Simulation summary

1. La2Cr2In (Pbam): DFT (PBE) computed gap between filled and empty bands at the mesh's k-points, which can be wider than the band gap (0 if under 0.1 eV) 0.00 eV
2. EuAg₅In (No. 62): PBE+U computed gap between filled and empty bands at the mesh's k-points, which can be wider than the band gap (0 if under 0.1 eV) 0.00 eV
3. Mo₆Mn₆P₇ (No. 174): DFT (PBE) computed gap between filled and empty bands at the mesh's k-points, which can be wider than the band gap (0 if under 0.1 eV) 0.00 eV
4. La₃Ni₅SiO₁₄ (No. 143): DFT (r2SCAN) computed gap between filled and empty bands at the mesh's k-points, which can be wider than the band gap (0 if under 0.1 eV) 0.00 eV
5. Ca₃Gd₄Pt₄Sn₁₃ (No. 83): PBE+U computed gap between filled and empty bands at the mesh's k-points, which can be wider than the band gap (0 if under 0.1 eV) 0.00 eV
6. YFeNb₂O₈ (No. 13): DFT (r2SCAN) computed gap between filled and empty bands at the mesh's k-points, which can be wider than the band gap (0 if under 0.1 eV) 1.96 eV
7. Cs4Co3NiF12 (I4/mmm): DFT (r2SCAN) computed gap between filled and empty bands at the mesh's k-points, which can be wider than the band gap (0 if under 0.1 eV) 1.92 eV
8. CuFeMo₂O₈ (No. 15): DFT (r2SCAN) computed gap between filled and empty bands at the mesh's k-points, which can be wider than the band gap (0 if under 0.1 eV) 0.26 eV